Simulation summary

1. In₃Au₂Sb (space group P4̄m2): LDA formation energy -0.19 eV/atom
2. C₃Si₁₁ (space group R3m): r2SCAN volume 15.6 Å³/atom